BiSb2Te4 in R-3m by vdW-DF3-opt2 => volume 32.7 Å³ per atom
NiPd in P4/nmm by r²SCAN => calculated band gap 0.00 eV
Ti5Fe6Ga in Cmmm, double counting: fixed, bands: pbesol, kelvin: 600 by PBEsol+DMFT at 600 K with a fixed double counting => magnetic ions' share of the states at the poorer edge of the gap by DMFT, taken as 0 if there is no gap or a wide band sets it 0.00 %, mean lasting moment of the Fe atoms by DMFT 0.11 μB
TaW2N5 in P21/c by r²SCAN => calculated least direct gap 0.48 eV